{"compound": "MnSnTeO6", "space_group": "P321", "method": "r²SCAN+U", "modulus of rigidity (G) [GPa]": 66, "E-modulus [GPa]": 173}
{"compound": "KBaBr3", "space_group": "R-3", "method": "r²SCAN", "V/N [Å^3/atom]": 42.8}
{"compound": "Zn2PBr", "space_group": "I-42d", "method": "the relaxation of a second structure type (r²SCAN)", "DFT bandgap difference (α-NaFeO2 type minus original structure) [eV]": -2.33, "volume difference of the α-NaFeO2-type polymorph relative to the original structure [%]": -17.8}
{"compound": "Sc3P2", "space_group": "Pnma", "method": "r²SCAN", "modulus of rigidity (G) [GPa]": 63, "E-modulus [GPa]": 156}
{"compound": "Mn13Fe3", "space_group": "Amm2", "method": "r²SCAN", "V/N [Å^3/atom]": 13.5}
{"compound": "(012)-oriented Cu3V2O8 surface", "space_group": "P-1", "method": "r²SCAN", "surface energy γ [J/m²]": 0.77}
{"compound": "Ba(ClO3)2", "space_group": "Fdd2", "method": "r²SCAN", "calculated density [g/cc]": 3.31, "decomposition energy (negative if stable) [meV per atom]": 131, "crystal binding energy relative to isolated atoms [eV per atom]": 3.28}
{"compound": "Rb2K4Co2O5", "space_group": "P42/mnm", "method": "r²SCAN+rVV10", "V/N [Å^3/atom]": 19.7}
{"compound": "TlBiTe2", "space_group": "R-3m", "method": "r²SCAN+rVV10", "modulus of rigidity (G) [GPa]": 20, "E-modulus [GPa]": 51}
{"compound": "Sm2O2Se", "space_group": "P-3m1", "method": "HSE06, without spin-orbit coupling", "remark": "4f levels left out", "calculated band gap Eg in the photovoltaic cell [eV]": 3.11}
{"compound": "MnRh4Sn6", "space_group": "I-42m", "system": "(021) surface", "method": "r²SCAN", "surface energy γ [J/m²]": 1.09}
{"compound": "(100)-oriented Nb5Cu4Si4 surface", "space_group": "I4/m", "method": "r²SCAN", "vacuum work function [eV]": 4.44}